DFT results

compound; system; method; remark; result
SiMe4 adsorbed on Si(111), with one Cl on each top Si atom; non-dissociative adsorption, θ = 0.87 nm⁻²; rev-vdW-DF2//r²SCAN+rVV10; not checked against measurements; binding energy to the surface (negative if bound) -0.29 eV
HBr on hydroxylated MgO(111) bearing 13.1 bridging OH groups per nm²; non-dissociative adsorption, θ = 1.09 nm⁻²; HSE06-D3//r²SCAN+rVV10; "not checked against measurements; at best metastable, as a reacted form is lower in r2SCAN+rVV10"; binding energy to the surface (negative if bound) -0.27 eV
SiHCl3 on Ru/Si-terminated RuSi(110) (CsCl type) with 12.3 F/nm² precoverage; surface cell area 0.97 nm²; rev-vdW-DF2; "this method missed its lab check on clean surfaces; the surface itself rearranges; the layer rearranges into a lower form than its reference; may include a further rebuilding of the surface"; ΔE_ads (negative for stable adsorption) -0.43 eV
CH4 on Cl- and NH-terminated β-Si3N4(0001) (6.0 and 6.0 per nm², respectively); non-dissociative adsorption, θ = 0.67 nm⁻²; r²SCAN+rVV10; not checked against measurements; binding energy to the surface (negative if bound) -0.11 eV
EtOH adsorbed on bare amorphous HfO2; coverage 0.84 per nm², intact; r²SCAN+rVV10; "not checked against measurements; one small patch, and a learned potential made the glass; at best metastable, as a reacted form is lower in r2SCAN+rVV10"; binding energy to the surface (negative if bound) -2.00 eV
CH4 adsorption complex on clean Cu(110); non-dissociative adsorption, θ = 0.93 nm⁻²; r²SCAN+rVV10; this method missed its lab check; binding energy to the surface (negative if bound) -0.19 eV
B2H6 on the bare (0001) facet of hexagonal La2O3; non-dissociative adsorption, θ = 0.83 nm⁻²; r²SCAN+rVV10; "not checked against measurements; at best metastable, as a reacted form is lower in r2SCAN+rVV10"; binding energy to the surface (negative if bound) -0.37 eV
MoO2Br2 on B-precovered Mo(321) (16.2 B/nm²); surface cell area 1.11 nm²; rev-vdW-DF2; "this method missed its lab check on clean surfaces; it may split as it lands; the search may have missed a lower arrangement of the layer"; ΔE_ads (negative for stable adsorption) -3.48 eV
Co(CH2CHCH2)(CO)3 on Co/Si-terminated CoSi(100) with 15.4 preadsorbed H atoms/nm²; surface cell area 1.56 nm²; r²SCAN+rVV10//rev-vdW-DF2; "the same calculation in rev-vdW-DF2 missed its lab check on clean surfaces; an adsorbed state may be short-lived; the slab's lower magnetic state isn't used"; ΔE_ads (negative for stable adsorption) -0.99 eV
HNMe2 adsorbed on Pt(111), with a quarter layer of O in fcc hollows (2×2); non-dissociative adsorption, θ = 0.94 nm⁻²; r²SCAN+rVV10; not checked against measurements; binding energy to the surface (negative if bound) -1.58 eV
Ti(N(CH3)2)4 adsorbed on Si-terminated C54-TiSi2(111) precovered with 5.5 I per nm²; surface cell area 1.82 nm²; RPBE//rev-vdW-DF2; the same calculation in rev-vdW-DF2 missed its lab check on clean surfaces; ΔE_ads (negative for stable adsorption) 0.88 eV
O3 adsorbed on Ir(111) with a precoverage of 2.9 CH2CHCH2 nm⁻²; surface cell area 1.03 nm²; r²SCAN+rVV10//rev-vdW-DF2; "the same calculation in rev-vdW-DF2 missed its lab check on clean surfaces; an adsorbed state may be short-lived; it may split as it lands"; ΔE_ads (negative for stable adsorption) -3.44 eV
atomic Br adsorbate on Si-terminated Mo3Si(110) with a preadsorbed Si density of 14.8 per nm²; surface cell area 1.35 nm²; optB88-vdW//rev-vdW-DF2; "the same calculation in rev-vdW-DF2 missed its lab check on clean surfaces; the surface itself rearranges; the layer has a lower arrangement that the search missed"; "ΔE_ads (negative for stable adsorption) -2.97 eV; ΔΔE_ads vs. clean surface (positive = weaker binding) -0.04 eV"
Zr(NEtMe)4 adsorbed on bare Al(111); non-dissociative adsorption, θ = 0.69 nm⁻²; vdW-DF2; the same calculation in r2SCAN+rVV10 missed its lab check; binding energy to the surface (negative if bound) -0.98 eV
Ru(PF3)5 on O-precovered Ru(0001) (5.0 O/nm²); surface cell area 1.59 nm²; rev-vdW-DF2; this method missed its lab check on clean surfaces; "ΔE_ads (negative for stable adsorption) -0.66 eV; ΔΔE_ads vs. clean surface (positive = weaker binding) -0.15 eV"
adsorbed cyclo[CH2CH2CH2CH2CH2CH2CH2CH2] on θ-phase CuAl2(101) with Al/Cu termination; -; RPBE//rev-vdW-DF2; the same calculation in rev-vdW-DF2 missed its lab check; "ΔE_ads (negative for stable adsorption) 0.26 eV; formation energy ΔE_f with respect to gaseous CH4 and H2 7.06 eV"
bis(cyclopentadienyl)magnesium adsorbed on a bare Ta(110) slab; non-dissociative adsorption, θ = 0.81 nm⁻²; r²SCAN+rVV10; "this method missed its lab check; partly dissociated, with a bond stretched by over 18%; at best metastable, as a reacted form is lower in r2SCAN+rVV10"; binding energy to the surface (negative if bound) -4.20 eV
AlH2(CH2CHCH2) adsorbed on Al-terminated NiAl(100); -; rev-vdW-DF2; "this method missed its lab check; some starts fell apart, so it may be short-lived"; "ΔE_ads (negative for stable adsorption) -3.29 eV; formation energy with Al(s), CH4(g) and H2(g) as reference states 0.81 eV"
OH on GaN(0001) carrying F at a 3:4 ratio to the top Ga atoms; non-dissociative adsorption, θ = 0.95 nm⁻²; rev-vdW-DF2//r²SCAN+rVV10; "not checked against measurements; a self-trapped state could be lower; the gap nearly closes, so it's sensitive to the cell and method; the slab has an unscreened polarization field; a bond of the surface opens"; binding energy to the surface (negative if bound) -2.34 eV
HI on RuAl(100) with Al termination and an O precoverage of 13.0 per nm²; surface cell area 1.07 nm²; optB88-vdW//rev-vdW-DF2; "the same calculation in rev-vdW-DF2 missed its lab check on clean surfaces; the surface itself rearranges; the layer rearranges into a lower form than its reference; the layer has a lower arrangement that the search missed; may include a further rebuilding of the surface"; "ΔE_ads (negative for stable adsorption) -0.40 eV; ΔΔE_ads vs. clean surface (positive = weaker binding) -0.01 eV"
EtSH adsorbed on bare GaSb(110); coverage 0.63 per nm², intact; RPBE-D3//r²SCAN+rVV10; the same calculation in r2SCAN+rVV10 missed its lab check; binding energy to the surface (negative if bound) -0.78 eV
Ta(NtBu)(NEt2)3 adsorbed on Si0.5Ge0.5(100)-(2×1), with one Cl on each dimer atom; non-dissociative adsorption, θ = 0.41 nm⁻²; r²SCAN+rVV10; "not checked against measurements; the gap nearly closes, so it's sensitive to the cell and method; one random arrangement of the alloy"; binding energy to the surface (negative if bound) -0.73 eV
SiH2Cl2 adsorbed on Si-terminated CoSi2(111) precovered with 0.7 iPr-dad per nm²; 1.49 nm² cell, iPr-dad: 1,4-diisopropyl-1,4-diazabutadiene; r²SCAN+rVV10//rev-vdW-DF2; the same calculation in rev-vdW-DF2 missed its lab check on clean surfaces; ΔE_ads (negative for stable adsorption) -0.44 eV
SiH4 adsorbed on the I-precovered (6.5 nm⁻²), Si-terminated (112) surface of tetragonal MoSi2; surface cell area 1.24 nm²; rev-vdW-DF2; "this method missed its lab check on clean surfaces; the surface itself rearranges; the layer has a lower arrangement that the search missed"; "ΔE_ads (negative for stable adsorption) -0.29 eV; ΔΔE_ads vs. clean surface (positive = weaker binding) -0.06 eV"
InMe3 adsorbed on fluorinated rutile GeO2(110), with 5.6 terminal F and 5.6 bridging F per nm²; coverage 0.93 per nm², intact; RPBE-D3//r²SCAN+rVV10; "not checked against measurements; partly dissociated, with a bond stretched by over 18%; the gap nearly closes, so it's sensitive to the cell and method; depends on the slab's thickness; at best metastable, as a reacted form is lower in r2SCAN+rVV10"; binding energy to the surface (negative if bound) -0.88 eV
PH3 adsorbed on GaAs(110), with one OH on each top Ga and one H on each top As; coverage 0.74 per nm², intact; RPBE-D3//r²SCAN+rVV10; "not checked against measurements; the surface is metastable, as it has a lower form"; binding energy to the surface (negative if bound) -0.28 eV
Al(CH3CH(CH2)CH3)3 adsorbed on Al-terminated Ni2Al3(10-11); -; rev-vdW-DF2; "this method missed its lab check; some starts fell apart, so it may be short-lived"; "ΔE_ads (negative for stable adsorption) -1.48 eV; formation energy with Al(s), CH4(g) and H2(g) as reference states 6.32 eV"
SiH2Cl2 adsorbed on Si-terminated NbSi2(10-12) precovered with 7.8 CH3 per nm²; 1.53 nm² cell; rev-vdW-DF2; "this method missed its lab check on clean surfaces; the surface itself rearranges; it may split as it lands; may include a further rebuilding of the surface"; ΔE_ads (negative for stable adsorption) -0.30 eV
Rh(MeCp)(chd) adsorbed on Rh(111) precovered with 7.6 CO per nm²; 1.57 nm² cell, chd: 1,3-cyclohexadiene; optB88-vdW//rev-vdW-DF2; the same calculation in rev-vdW-DF2 missed its lab check on clean surfaces; "ΔE_ads (negative for stable adsorption) -2.14 eV; ΔΔE_ads vs. clean surface (positive = weaker binding) -0.78 eV"
RhF6 adsorbed on Si-terminated MnP-type RhSi(011) (axes b < a < c) precovered with 10.1 F per nm²; surface cell area 1.58 nm²; rev-vdW-DF2; "this method missed its lab check on clean surfaces; the surface itself rearranges; it may split as it lands; the layer has a lower arrangement that the search missed; may include a further rebuilding of the surface"; ΔE_ads (negative for stable adsorption) -5.43 eV
SiMe3(NMe2) adsorbed on AlN(0001), with three F for every four top Al atoms; coverage 1.00 per nm², intact; rev-vdW-DF2//r²SCAN+rVV10; "not checked against measurements; the slab has an unscreened polarization field; a bond of the surface opens"; binding energy to the surface (negative if bound) -1.88 eV
O2 on SH/H-terminated Ge(100)-(2×1), one of each per dimer, with the SH groups all on one side of the dimer row; non-dissociative adsorption, θ = 0.78 nm⁻²; RPBE-D3//r²SCAN+rVV10; "not checked against measurements; at best metastable, as a reacted form is lower in r2SCAN+rVV10"; binding energy to the surface (negative if bound) -0.08 eV